{"compound": "alpha-quartz silicon(IV) oxide", "space_group": "P3₂21, No. 154", "system": "Si monovacancy, charge -3, spin 1/2, about C1 symmetry, nucleus: O with 1 Si at 1.61 Å, with the most spin", "method": "HSE06", "remark": "HSE06, which gave the structure, may spread the hole too far", "isotropic ¹⁷O hyperfine coupling a [MHz]": -70.5, "axial ¹⁷O hyperfine coupling b (A∥ = a + 2b) [MHz]": -104, "quadrupole coupling eQVzz/h of ¹⁷O [MHz]": -11.1, "field-gradient asymmetry η": 0.61, "net spin on the atom (in its Voronoi cell) [electrons]": 0.683, "net s spin on the atom (in its PAW sphere) [electrons]": 0.013}
{"compound": "InGaZnO₄ (amorphous, low density, 4.75 g/cm³)", "system": "Ga atom (bonded to 4 O; 2.46 Å from the defect) at interstitial H (charge +1; as a hydroxyl; nearest metals Ga at 2.5 Å, Ga at 2.5 Å, Zn at 2.6 Å, In at 2.9 Å and In at 3.2 Å)", "method": "r2SCAN", "remark": "not checked against measurements; a learned potential made the glass; the structure isn't a minimum in HSE06; without the cell's charged background, about 0.2 eV higher per unit of positive charge; with the core hole its sign may differ", "initial-state Ga 1s binding-energy shift (relative to its element's mean in the defect-free film) [eV]": 0.31, "initial-state Ga 1s binding-energy shift (relative to the same atom without the defect) [eV]": 0.43}
{"compound": "hydroxylated monoclinic HfO₂ (-111) facet with 2.3 terminal OH and 2.3 μ-OH groups per nm²", "system": "intact adsorbed SiPh(OMe)3, surface coverage 0.76 nm⁻²", "method": "r2SCAN on r2SCAN+rVV10 geometries", "shift of the vacuum level by the adsorbate (relative to the adsorbate-free surface) [eV]": -0.25}
{"compound": "Si dangling bond (backed by two Si and one O) with P in place of the Si near the interface of HfO2/SiO2 on Si(001)", "system": "0.6 Å below the upper SiO₂/Si(001) interface (interface 1), in the Si", "method": "r2SCAN", "remark": "one site in one model; not checked against measurements", "passivation reaction energy (negative if exothermic) exchanging atoms with black P and Si (Fermi level at mid-gap of Si) [eV]": -0.27}
{"compound": "heavily Ga-doped Si₃Ge (P-4m2) with 6.25% substitution on the Ge sublattice (7.5×10²⁰ cm⁻³)", "system": "non-SOC calculation, ordered alloy host at its undoped r2SCAN lattice constants, periodic neutral impurity array", "method": "HSE06 on r2SCAN geometries", "remark": "not checked against measurements", "dopant scattering potential for holes (rms matrix element times cell volume, between states 0.57 Å⁻¹ apart and 0.32 eV from the band edge) [eV Å³]": 77}
{"compound": "hexagonal trisilicon tetranitride (Si₃N₄)", "space_group": "P6₃/m, No. 176", "system": "structure type: β-Si₃N₄, uniaxial loading ⊥ (11-20), zero lateral strain", "method": "r2SCAN", "distance between the Si-N neighbours that the load stretches most (at 15% tensile strain) [Å]": 1.909, "distance between the Si-N neighbours that the load stretches most (at 18% tensile strain) [Å]": 1.969, "distance between the Si-N neighbours that the load stretches most (at 20% tensile strain) [Å]": 2.045, "distance between the Si-N neighbours that the load stretches most (at 21% tensile strain) [Å]": 2.095, "distance between the Si-N neighbours that the load stretches most (at 21.8% tensile strain) [Å]": 2.143, "distance between the Si-N neighbours that the load stretches most (at 22.5% tensile strain) [Å]": 2.195}
{"compound": "hydroxylated α-Al₂O₃(0001) slab bearing 15.3 bridging OH per square nanometer of surface", "system": "band of the rock of CH3 bonded to Si (the 2nd highest in wavenumber of 3 such; 2 modes per cell) at the reacting site after the step O-H* + SiMe3(NMe2) → O-SiMe3* + HNMe2, lateral cell size 1.4 nm²", "method": "r2SCAN+rVV10", "remark": "the product may have lower forms", "share of the named motion in the band [%]": 61}
{"compound": "clean Mo(110)", "system": "reaction Mo(CO)6 → Mo(CO)5* + CO* at a full inhibitor layer of CF3COOH (bound by CF3COOH → C2OF3* + O* + ½ H2; 3.9 per nm²), A = 1.54 nm², P = 10 Pa", "method": "transition-state theory on optB88-vdW//r2SCAN+rVV10", "remark": "not checked against measurements; from a constrained structure, not a true saddle; with estimated vibrations", "Arrhenius activation energy of the reaction from the adsorbed state (250 °C) [eV]": 1.14, "log10 of the rate constant of the reaction from the adsorbed state in s⁻¹ (250 °C)": -2.1, "log10 of the reverse rate constant in s⁻¹ (250 °C)": 6.1, "log10 of the forward rate per site in s⁻¹, ignoring the reverse reaction (250 °C)": -8.2}